First-principles data

| Formula | Symmetry | Case | Functional | Result |
|---|---|---|---|---|
| Pb5Sn2Se7 | No. 2 | - | DFT (LDA) | calculated gap between the highest occupied and lowest unoccupied levels 0.000 eV |
| ZnV2O4 | No. 160 | neutral vanadium-on-zinc antisite (6-fold site), 28-atom supercell | r2SCAN50 | calculated gap between the highest occupied and lowest unoccupied levels 3.968 eV; cell spin magnetic moment 19 μ_B; largest atomic spin magnetic moment 2.325 μ_B |